Simulation summary

r2SCAN meta-GGA gives cubic GeSi₇ (P4̄3m) a calculated volume deformation potential aV of the bandgap of 1.95 eV, a bandgap shift per unit pressure of -20.7 meV per GPa and a calculated volume deformation potential of the minimum direct band gap of 1.95 eV. r2SCAN+U predicts that wolframite-type MnMoO₄ has a calculated volume deformation potential aV of the bandgap of 4.54 eV, a bandgap shift per unit pressure of -35.7 meV per GPa, a calculated volume deformation potential of the minimum direct band gap of 5.18 eV and a relative increase in magnetic moments upon 1% volume expansion of 0.11 %.